Q: What does dielectric-dependent PBE0 give for the Y2O3/SiGe heterojunction (remark: a learned potential made the glass; this method failed its lab check)?
A: The calculated electronic band gap of the insulating layer is 5.463 eV.

Task: estimate the r2SCAN+rVV10 with HSE06 band edges result for the layered hexagonal MgMoN2(10-10)/orthorhombic AlInN2(100) [wurtzite (11-20)] interface.
Answer: VBO (film − the substrate) 1.78 eV and CBO (film − the substrate) 0.55 eV

Q: What does r2SCAN+rVV10 give for orthorhombic TlAgTe(001) on a cubic BAs(110) substrate?
A: The interfacial work of separation is 0.73 J m-2, the d_min (film–substrate) is 2.26 angstrom and the interface dipole Δ is -1.03 eV.

Q: What does r2SCAN with hybrid band edges give for the GaO1.29N0.14/InAs heterojunction (remark: a learned potential made the glass; this method failed its lab check)?
A: The CBO (insulator − the semiconductor) is 1.185 eV and the VBO (semiconductor − the insulator) is 2.867 eV.

Q: What does r2SCAN+rVV10 give for fcc Cu(110) on a rhombohedral Ge4As2Te7(0001) substrate (remark: this method failed a lab check: work of separation)?
A: The interfacial work of separation is 1.43 J m-2.

Task: estimate the r²SCAN result for the AlP(110)–ErSi interface.
Answer: interfacial energy -0.35 J m-2

Q: What does r²SCAN give for Ag3Pt on amorphous SiO2 (remark: a learned potential made the glass)?
A: The WF_eff is 3.986 eV, the electrode work function (WF) after interface cleavage is 4.218 eV and the unrelaxed W_ad is 0.189 J m-2.

Q: What does r2SCAN+rVV10 give for Fm-3m VN(100) on I4/mmm Sr2TiO4(001)?
A: The d_min (film–substrate) is 1.84 angstrom and the interface dipole Δ is 2.20 eV.

Task: estimate the r2SCAN with HSE06 band edges result for ZrO2 covered by crystalline MoTa (remark: a learned potential made the glass; doubtful).
Answer: Schottky barrier height for holes 3.998 eV

Q: What does r2SCAN+rVV10 give for Pt(001) on a corundum-type In2O3(0001) substrate?
A: The interfacial distance is 1.20 angstrom.

Q: What does r2SCAN+rVV10 with HSE06 band edges give for Pm-3m K3OI(110) on Ibam Ba2ZnSb2(010)?
A: The VBO (film − the substrate) is -1.05 eV and the CBO (film − the substrate) is 0.69 eV.

Q: What does r2SCAN+rVV10 give for ferroelectric orthorhombic HfO2(100) on an orthorhombic GeAsSe(001) substrate?
A: The interfacial work of separation is 0.51 J m-2, the d_min (film–substrate) is 2.93 angstrom and the interface dipole Δ is 0.93 eV.